Computed values

Q: What does r2SCAN give for an O vacancy in amorphous In2O3 (in cells of 150 atoms) (mean value over the sites) (remark: a learned potential made the glass; probably too shallow; leaves out levels buried in the valence band, so may be too shallow; some of its traps are shallow in r2SCAN, and may ionise in a larger cell)?
A: The filled Kohn-Sham defect level relative to the conduction band minimum (charge 0) is -0.18 eV.

Q: What does r²SCAN-D4/SMD//B3LYP-D4 give for Ga-N bond breaking by H2O in the water-solvated Ga(OH)F(H2O)-NHGa(OH)2(H2O) cluster model of GaN (+3 explicit H2O, pure H2O, hydrolysis) (remark: this method missed its lab check; includes the metal's uptake of water; the metal may hold too few waters; forms with a further bridge, which can be much lower, were left out)?
A: The Gibbs energy of the reactant complex relative to the separated reactants (25 °C) is -14.7 kJ/mol, the Gibbs energy of the transition state relative to the separated reactants (Ga-N breaks, 25 °C) is 39.2 kJ/mol and the Gibbs energy of the product complex relative to the separated reactants (25 °C) is -30.3 kJ/mol.

Task: estimate the LAK on r²SCAN geometries result for an O atom (bonded to 3 In and 2 Zn; 3.07 Å from the defect) at an O vacancy (charge +2; the missing O was bonded to 3 In and 1 Zn; nearest metals Zn at 2.0 Å, In at 2.4 Å, In at 2.5 Å, In at 2.6 Å and In at 3.3 Å) in amorphous In-Zn oxide (In:Zn = 2:1) (remark: such values missed their lab check; a learned potential made the glass).
Answer: quadrupole coupling C_Q of ¹⁷O -2.40 MHz

Q: What does PBEsol on r²SCAN geometries give for Nb migration by the vacancy mechanism in Ni2Al3 [P-3m1] (on Ni's site, paired with a vacancy of Ni) (remark: not checked against measurements; may not be converged with the cell's size)?
A: The solute-vacancy binding energy (positive if they attract) is 1.45 eV.

Task: estimate the HSE06 result for the Vac_N-Sc_Ga associate in alpha-GaN (charge +2, spin 1/2, about Cs symmetry, nucleus: Ga with 4 N at 1.92 to 1.98 Å, 6.35 Å from the atom with the most spin, mean of 2 alike).
Answer: quadrupole coupling eQVzz/h of ⁶⁹Ga 13.4 MHz, field-gradient asymmetry η 0.56, net spin on the atom (in its Voronoi cell) 0.003 electrons, net s spin on the atom (in its PAW sphere) 0.001 electrons, net p spin on the atom (in its PAW sphere) 0.002 electrons and net d spin on the atom (in its PAW sphere) 0.001 electrons

Q: What does r²SCAN+rVV10 give for 4H-SiC(11-20) + 14.9 HF/nm² (adsorbed on the bare surface) (1.07 nm² supercell) (remark: a rebuilt layer, which a real surface needn't reach; this method missed its lab check on level shifts)?
A: The shift of the vacuum level from the unmodified surface (against the potential deep in the slab) is 0.45 eV.

Q: What does PBEsol give for an isolated W adatom on Cu(100) with 25% Cr in the top layer (remark: not checked against measurements; a lower route may have been missed; the adatom is metastable, as it's lower once it enters or rearranges the surface; functionals disagree on its spin; the added element's arrangement is assumed)?
A: The barrier for exchange with a surface atom is 0.689 eV.

Task: estimate the PBEsol ΔSCF on r²SCAN+rVV10 geometries result for an N atom (in C8H26N4Zr; bonded to H, 2 C and Zr; donating an H bond to O; one of 2 alike) of reacted Zr(NMe2)4 (turned into C8H26N4Zr (with H2 from the slab, on O)) on hydroxylated (001) face of monoclinic-phase HfO2 bearing 7.6 bridging OH groups per square nanometer (at a coverage of 0.95/nm²) (remark: its lab check passed, but had no case like this; other products may be lower).
Answer: core-level N 1s binding energy (from the vacuum level of the adsorbate-free surface, calibrated to one measured line) 404.55 eV

Task: estimate the binary-encounter-Bethe (BEB) theory on G0W0 levels//ωB97X-D3(BJ) result for gaseous FeCl3 (name: iron trichloride) (remark: not checked against measurements).
Answer: total electron-impact ionization cross section at 12 eV 0.0482 Å², total electron-impact ionization cross section at 15 eV 1.61 Å², total electron-impact ionization cross section at 20 eV 4.72 Å², total electron-impact ionization cross section at 30 eV 8.85 Å², total electron-impact ionization cross section at 50 eV 12.3 Å² and total electron-impact ionization cross section at 70 eV 13.0 Å²

Q: What does DD-r²SCAN give for the Vac_N-Ga_Al associate in w-AlN (M_tot = 0 μ_B at q = -1, M_tot = 1 μ_B at q = -2, metastable state at q = -1) (remark: a lower electronic state was found; such values missed their lab check)?
A: The relaxation energy (charge -1, from the geometry of charge -2) is 0.84 eV, the Huang Rhys factor (charge -1, from the geometry of charge -2) is 23, the effective phonon energy (charge -1, along the -1/-2 configuration coordinate) is 30 meV, the relaxation energy (charge -2, from the geometry of charge -1) is 1.01 eV, the Huang Rhys factor (charge -2, from the geometry of charge -1) is 25 and the effective phonon energy (charge -2, along the -1/-2 configuration coordinate) is 35 meV.

Task: estimate the rev-vdW-DF2 result for Mo((CH3)3CN)2(N(CH3)2)2 adsorbed on Mo(321) precovered with 7.8 O per nm² (1.67 nm² cell) (remark: this method missed its lab check on clean surfaces; the layer rearranges into a higher form than its reference, and a lower one may exist; it may split as it lands; an adsorbed state may be short-lived).
Answer: change in adsorption energy from the clean surface (positive if weaker) 1.98 eV

Task: estimate the ωB97X-D3(BJ) result for the transition state for the gas-phase ligand-exchange reaction WO2(C2H5)Cl + Zn(C2H5)2 → WO2(C2H5)2 + Zn(C2H5)Cl (singlet-state reaction).
Answer: magnitude of the imaginary frequency 29 cm-1, O-Zn distance (additional bond between the two reactants) 1.84 Å, O-Zn Mayer bond order (additional bond between the two reactants) 0.70 and total Hirshfeld charge on the first reactant's atoms -0.33 e

Task: estimate the r2SCAN result for a Ga atom (bonded to 4 O at 1.79 to 1.92 Å) in In-Ga-Zn oxide (amorphous, 1:1:2 metal atomic ratio) (pristine structure from quench run 7) (remark: such values missed their lab check; a learned potential made the glass).
Answer: quadrupole coupling C_Q of ⁷¹Ga 27.1 MHz and field-gradient asymmetry η 0.87

Task: estimate the rev-vdW-DF2 result for the transfer of one hydrogen atom from CH3OH* to the surface, leaving CH2OH*, on Ru(10-15) initially covered with 1.8 Cp rings/nm² (supercell area of 1.69 nm²) (remark: this method missed its lab check on clean surfaces' barriers; the barrier may be too high, as the path starts above the reactants' lowest state).
Answer: activation barrier from the adsorbed reactant 0.68 eV and reverse activation barrier from the separately adsorbed products 0.97 eV

Q: What does r2SCAN give for an O atom (bonded to 2 Ga and 1 Zn; 2.77 Å from the defect) (the higher in coupling of 2 such) at interstitial H (charge -1; as H on metal; nearest metals Ga at 1.6 Å, Ga at 2.7 Å, Zn at 3.0 Å, Zn at 3.0 Å and Ga at 3.1 Å) in amorphous Ga-Zn oxide (Ga:Zn = 2:1) (remark: such values missed their lab check; a learned potential made the glass; usually not the lowest form at this charge)?
A: The quadrupole coupling C_Q of ¹⁷O is 5.64 MHz and the field-gradient asymmetry η is 0.27.

Task: estimate the HSE06 result for the F_O-Ca_Zr associate in baddeleyite (O2Zr) (charge 0, spin 1/2, on the O site with 3 Zr at a mean 2.09 Å, about C1 symmetry, nucleus: Zr with 7 O at 2.04 to 2.35 Å, 2.06 Å from the atom with the most spin) (remark: this charge is never the stable one; the isotropic part lacks core polarization).
Answer: axial ⁹¹Zr hyperfine coupling b (A∥ = a + 2b) -1.02 MHz